Computed values

the gas-phase dissociative electron attachment e⁻ + Se(vinyl)Cl → Se(vinyl)⁻ + Cl was studied in r²SCAN-D4//ωB97X-D3(BJ) (remark: not checked against measurements), where its thermochemical threshold energy at 0 K equals 0.52 eV.
the aqueous cleavage of the Si-N bond of Si(NHSiH3)(OSiH3)(OH)-NHSiH3 (a cluster model of silicon oxynitride) by HF with H3O⁺ (3 further explicit waters, etchant at 1 mol/L, its parts already together, associative path) was studied in PBE0-D3(BJ)/SMD//B3LYP-D4 (remark: this method missed its lab check; the change with temperature is unreliable; ωB97M-V's Si-N barriers are far below those from measured etch rates), where its log10 of the Eyring rate per bond in s⁻¹ (80 °C, 1 mol/L of preassociated etchant) equals 6.2.
In-substituted polar orthorhombic ZrO2 with In on 6.25% of cation sites and 1.56% of the O sites vacant to compensate it ((111) film, εxx = εyy = +2%, single SQS cell (Zr30In2O63)) was studied in r²SCAN+rVV10 (remark: not checked against measurements), where its lattice constant a equals 5.322 Å, its lattice constant b equals 5.110 Å and its lattice constant c equals 5.123 Å.
Within r²SCAN-D4//ωB97X-D3(BJ), the gas-phase dissociative ionization e⁻ + TiMe2 → TiMe⁺ + CH3 + 2 e⁻ (remark: not checked against measurements) is found to have a thermochemical threshold energy at 0 K of 9.13 eV.
the CH3CHCH2* → CH2CHCH2* + H* step on the Si-terminated RhSi(011) slab (MnP prototype, axes b < a < c) was studied in rev-vdW-DF2 (remark: this method missed its lab check), where its activation barrier from the adsorbed reactant equals 0.62 eV and its energy of the transition state relative to the gas-phase reactant equals -0.34 eV.
Within PBEsol + Boltzmann transport with a constant mean free path, Ta5Ni4P4 in I4/m, No. 87 (r2SCAN-relaxed structure) (remark: the same calculation in r2SCAN missed its lab check) is found to have an ordinary weak-field Hall coefficient at 295 K (negative if electron-like) (field along a) of 2.51 ×10⁻¹⁰ m³/C, an ordinary weak-field Hall coefficient at 295 K (negative if electron-like) (field along c) of 1.20 ×10⁻¹⁰ m³/C and an ordinary weak-field Hall coefficient at 295 K (negative if electron-like) (averaged over directions) of 2.07 ×10⁻¹⁰ m³/C.
Within r²SCAN+rVV10, the reaction O-[C6H12BO2]* + MoO2Cl2 → O-MoOCl2(O[C6H12BO2])* at a full inhibitor layer of pinacolborane (bound by HBpin + H* → BC6H12O2* + H2; 2.8 per nm²) on a-SiO2 with an OH site density of 4.1 sites/nm² (A = 1.45 nm² per cell) (remark: an unconfirmed saddle; one patch of a glass that a learned potential made; the reference layer relaxed to a lower form; the slab has a lower form) is found to have a Bader charge of the reacting B atom at the transition state of 2.40 e and a Bader charge of the reacting Mo atom at the transition state of 2.56 e.
Within rev-vdW-DF2, SiClI3* → SiClI2* + I* on the Si-terminated Mo3Si(110) surface (remark: the barrier may be too low, as DFT didn't follow the whole path) is found to have a Si-I distance in the transition state (breaking bond) of 3.36 Å, a magnitude of the transition state's imaginary frequency (rigid slab) of 36 cm-1, a net Bader charge on the adsorbate in the transition state of -0.63 e and a zero-point correction to the forward barrier of -0.01 eV.
the gas-phase DEA reaction RhCl2 + e⁻ → RhCl + Cl⁻ was studied in PBE0-D3(BJ)//ωB97X-D3(BJ) (remark: not checked against measurements), where its thermochemical threshold energy at 0 K equals -0.30 eV.
Within LAK on r²SCAN geometries, an O atom (bonded to 1 In and 2 Ga at 1.84 to 2.13 Å) in amorphous In-Ga-Zn-O (In:Ga:Zn = 4:2:3) (quenched, defect-free, sample ID 6) (remark: such values missed their lab check; a learned potential made the glass) is found to have a quadrupole coupling C_Q of ¹⁷O of 5.56 MHz.
single Fe atom on suspended single-layer 1T-PtSe2 with one V_Se in the top face was studied in HSE06+rVV10 on r²SCAN+rVV10 geometries (remark: not checked against measurements; an electronic state is unsure; from below, a trap on the path costs more to leave; assumes that the spin changes freely; leaving the opening costs more), where its barrier to pass through the sheet from where it lands (from above) equals 1.88 eV and its barrier to pass through the sheet from where it lands (from below) equals 0.78 eV.
Within a collision-limit estimate on r²SCAN-D4//PBE0-D3(BJ), the gas-phase reaction NbCl4(OiPr) → NbCl4 + OiPr (remark: not checked against measurements) is found to have a log10 of an upper bound on the high-pressure rate constant in s⁻¹ (200 °C) of -16.9, a log10 of an upper bound on the high-pressure rate constant in s⁻¹ (300 °C) of -10.5 and a log10 of an upper bound on the high-pressure rate constant in s⁻¹ (400 °C) of -6.0.
An S atom (bonded to 3 Mo at 2.39 Å; 2.8 Å from the defect's centre; 1.5 Å into the monolayer MoS2 from the interface) at an O dangling bond (backed by one Si) (charge -1; 0.7 Å into the amorphous SiO2 from the interface) in a stack of amorphous SiO2 on monolayer MoS2 was studied in HSE06 on HSE06+D3(BJ) geometries (remark: one small model of the interface), where its intrinsic-atomic-orbital (IAO) charge of S (ground state) equals -0.09 e.
an isolated pair of neutral Zr and Re atoms (lowest electronic state found, relative to the separate atoms) was studied in scalar-relativistic r²SCAN (remark: not checked against measurements; r2SCAN's free Zr atom has a configuration that isn't the lowest in CCSD(T); lacks spin-orbit coupling, which matters here), where its interaction energy (1.8 Å apart) equals -1.529 eV and its interaction energy (2 Å apart) equals -3.683 eV.
The point defect B_i in monoclinic HfO2 (total magnetic moment 1 μB for q = +2 and 0 μB for q = +1, metastable configuration at q = +1) was studied in DD-r²SCAN (remark: one charge is never the lowest (negative U); such values missed their lab check), where its relaxation energy (charge +2, from the geometry of charge +1) equals 1.60 eV, its Huang Rhys factor (charge +2, from the geometry of charge +1) equals 45, its effective phonon energy (charge +2, along the +2/+1 configuration coordinate) equals 32 meV, its relaxation energy (charge +1, from the geometry of charge +2) equals 1.47 eV, its Huang Rhys factor (charge +1, from the geometry of charge +2) equals 38 and its effective phonon energy (charge +1, along the +2/+1 configuration coordinate) equals 34 meV.
The point defect C_N in 2H-AlN (charge 0, spin 1/2, about Cs symmetry, nucleus: Al with 3 N at 1.89 Å and 1 C at 1.93 Å, 1.93 Å from the atom with the most spin) was studied in DFT-HSE06 (remark: the isotropic part lacks core polarization), where its principal ²⁷Al hyperfine value (smallest in size) equals -21.0 MHz, its principal ²⁷Al hyperfine value (middle in size) equals -24.0 MHz and its principal ²⁷Al hyperfine value (largest in size) equals -24.1 MHz.